Computed values

Calculations on gaseous SnH(NH2)2⁺ (singlet, cation of: diamidohydridotin) with ωB97X-D3(BJ) yield a Sn(center)–H(ligand) distance of 1.666 angstrom, a Sn(center)–N(ligand) distance of 1.922 angstrom, an angle H-Sn-N of 122 ° and a θ(N–Sn–N) of 115 °.
Calculations on gaseous SnH2(CO) with PBE0-D3(BJ) yield a distance from the central Sn to the ligand H atom of 1.771 angstrom, a distance from the central Sn to the ligand C atom of 2.317 angstrom, a q(Sn) of the central atom, IAO of 0.17 e and a central-atom Sn charge from Bader charge analysis of 0.84 e.
Calculations on gaseous SnH3F (name: fluorotrihydridotin) with ωB97X-D3(BJ) yield a Sn(center)–H(ligand) distance of 1.694 angstrom, a Sn-F internuclear distance of 1.929 angstrom, an angle F-Sn-H of 105 ° and a θ(H–Sn–H) of 114 °.
With ωB97X-D3(BJ), we obtain for the ligand redistribution SnCl2(g) + AlH3(g) → SnHCl(g) + AlH2Cl(g) a d(Sn–H) of the new bond in the first product of 1.77 angstrom, a Mayer bond index for the Sn-H bond formed in the first product of 0.96, a Hirshfeld charge of Sn in the first product of 0.39 e, an Al–Cl internuclear separation for the new bond in the second-listed product of 2.10 angstrom, a Mayer bond order of the second product's new aluminum–chlorine bond of 1.18 and a Hirshfeld atomic charge of Al in the second reaction product of 0.52 e.